Computed values

r2SCAN on HSE06 geometries gives Ni on Sn's site in rutile SnO2 (space group P42/mnm) (charge -1, spin 3/2, about D2h symmetry) (remark: the ground state is unsure) a total nickel spin population of 2.07 electrons, a total oxygen spin population of 0.92 electrons and a total tin spin population of 0.01 electrons.